Q: What does PET-MAD-S 1.6 (machine-learned potential) give for Hf2Nb2C3 (#12)?
A: The ΔE_f is -0.90 eV atom⁻¹.

Q: What does PET-OMAD-S (machine-learned potential) give for CaAgSb (#62) ((001) in-plane biaxial strain of +1.5%)?
A: The strain energy is 2.565 meV/atom and the average in-plane normal stress (+ tensile, − compressive) is 1.103 GPa.

Task: estimate the r²SCAN result for Mn2CuIn (#216).
Answer: V/N 15.5 Å³ per atom

Q: What does rVV10 give for C10H4F2O2Se (#62)?
A: The bulk modulus K is 15 GPa.

Q: What does r²SCAN give for Ba4NiAu (#12)?
A: The bulk modulus K is 13 GPa.

Q: What does PET-OMat-S (machine-learned potential) give for chromium diarsenide (CrAs2) (#36)?
A: The lowest zone-center optical phonon frequency (negative if imaginary) is 120.7 cm^-1.

Task: estimate the v2-sregTM result for phosphorus (P) (#205).
Answer: median photon energy hν for optical transitions 3.779 eV

Q: What does HSE06+D3 give for sulfur (S) (#15)?
A: The calculated min. direct gap is 3.158 eV.